compound	symmetry	system	theory	remark	isotropic ¹⁷O hyperfine coupling a [MHz]	axial ¹⁷O hyperfine coupling b (A∥ = a + 2b) [MHz]	quadrupole coupling eQVzz/h of ¹⁷O [MHz]	net spin on the atom (in its Voronoi cell) [electrons]
monoclinic HfO2	P21/c	calcium-for-hafnium substitution complexed with interstitial lithium (Ca_Hf–Li_i), charge 0, spin 1/2, about C1 symmetry, nucleus: O with 2 Hf at 2.07 to 2.12 Å, 1 O at 2.29 Å and 1 Ca at 2.36 Å, with the most spin	PBEsol on HSE06 geometries	this charge is never the stable one	-36.6	-68.2	-7.24	0.450